First-principles data

When a vacant O site with 2 of the surrounding O atoms replaced by 2 N near the SiO2/InGaZnO4 interface (both amorphous, model 2) (within non-crystalline InGaZnO4, 1.3 Å from interface no. 2) is calculated with HISS (remark: one site in one model; a nearby site is lower; a lower state of another sort isn't counted; the defect moves or rebonds away from this site; includes a wider rearrangement of the stack; an unsure charge correction; the same calculation in HSE06 missed its lab check), the Et − Ev (+4/+3), a-InGaZnO4 is 1.18 eV and the Et − Ev (+3/0), a-InGaZnO4 is 1.99 eV.